DFT results

| Formula | Theory | Remark | Result |
|---|---|---|---|
| single Ag self-adatom on Ag(111) under 3% biaxial compression | r2SCAN+rVV10 | - | distance to the nearest Ag atom (at its lowest site) 2.72 Å; height above the clean surface's outermost atom (at its lowest site) 2.14 Å; Bader charge (at its lowest site) 0.03 e; magnitude of its Hirshfeld spin moment (at its lowest site) 0.00 μB; energy in the hcp hollow less that in the fcc hollow 0.001 eV |
| single Ag adatom on a pseudomorphic Ag monolayer on W(110) | r2SCAN+rVV10 | the clean slab's structure differs between functionals; the added element's arrangement is assumed | distance to the nearest Ag atom (at its lowest site) 2.68 Å; height above the clean surface's outermost atom (at its lowest site) 2.03 Å; Bader charge (at its lowest site) -0.01 e; magnitude of its Hirshfeld spin moment (at its lowest site) 0.00 μB |
| a single Ag adatom on one layer of pseudomorphic Ag on Pt(111) | GGA-PBEsol | the added element's arrangement is assumed | distance to the nearest Ag atom (at its lowest site) 2.69 Å; height above the clean surface's outermost atom (at its lowest site) 2.13 Å; Bader charge (at its lowest site) 0.07 e; magnitude of its Hirshfeld spin moment (at its lowest site) 0.00 μB; energy in the hcp hollow less that in the fcc hollow 0.008 eV |
| single adatom of Mo on the Ru(0001) substrate capped with one pseudomorphic Ag layer | r2SCAN+rVV10 | the added element's arrangement is assumed | distance to the nearest Ag atom (at its lowest site) 2.82 Å; height above the clean surface's outermost atom (at its lowest site) 2.31 Å; Bader charge (at its lowest site) 0.40 e; magnitude of its Hirshfeld spin moment (at its lowest site) 4.60 μB; energy in the hcp hollow less that in the fcc hollow 0.011 eV |